We ran HSE06 on a Geᵢ center in clinoenstatite-type MgGeO₃ (remark: further charges may be stable) and found that its (2+/4+) transition level above the valence band is 1.77 eV, its (2+/4+) transition level below the conduction band is 2.82 eV, its (0/2+) transition level above the valence band is 3.12 eV and its (0/2+) transition level below the conduction band is 1.47 eV.
When a Snᵢ center in Sr₂SnO₄ (Cmce) is calculated with r2SCAN with HSE06 band edges (remark: further charges may be stable), the (2+/4+) transition level above the valence band is 2.40 eV, the (2+/4+) transition level below the conduction band is 2.21 eV, the (0/2+) transition level above the valence band is 3.60 eV and the (0/2+) transition level below the conduction band is 1.00 eV.